First-principles data

r²SCAN+rVV10 gives La2Pt8NiPd (P63/mmc) a volume of 18.0 Å³/atom.
PBEsol predicts that L10 FeNi (P4/mmm) (+2.4% uniaxial strain along [001], other dimensions held) has a mean distance to the nearest neighbour of 2.473 Å, a shortest distance from Ni to its first shell of neighbours of 2.473 Å and a longest distance from Ni to its first shell of neighbours of 2.513 Å.
r2SCAN predicts that TaCo (Pmma) has a density of 14.37 g/cm³, a mean distance to the nearest neighbour of 2.596 Å, a lattice constant a of 13.11 Å, a lattice constant b of 2.777 Å, a lattice constant c of 4.569 Å and a mean distance from the Co site to its 12 nearest neighbours of 2.698 Å.
PBEsol gives CsMg2Cd2As3 (Pmmm) a bulk modulus of 30 GPa.
LDA gives Zr6GeSb (No. 200) a formation energy of -0.46 eV/atom.
PBEsol predicts that HfTi4N5 (I4/mmm) (+0.75% uniaxial strain along [110]) has a density of states within about 0.2 eV of the Fermi level of 0.411 states/eV per atom, an energy relative to the unstrained cell of 1.014 meV/atom and a uniaxial stress, positive in tension of 4.178 GPa.
r²SCAN+rVV10 predicts that Al6Ir2CaSr (No. 38) has a volume of 19.9 Å³/atom.
PBEsol predicts that Au2Ba (No. 191) has an elastic Debye temperature of 143.8 K.
mBJ gives Na2AuAsS4 (No. 31) a hole mass (harmonic mean over directions) of 1.415 m_e.
r2SCAN gives Os2Sb2TeS (No. 2) (-3.6% strain applied along the [010] axis) a hole mass (harmonic mean over directions) of 0.605 m_e, an energy relative to the unstrained cell of 19.31 meV/atom and a uniaxial stress, positive in tension of -8.334 GPa.
N12-SX gives GaRh2Mn (No. 225) a magnetic moment of 1.11 μB/atom.
rVV10 gives C44H34N2Se6 (P-1) (remark: without LO-TO splitting) a highest zone-center phonon of 3164 cm-1.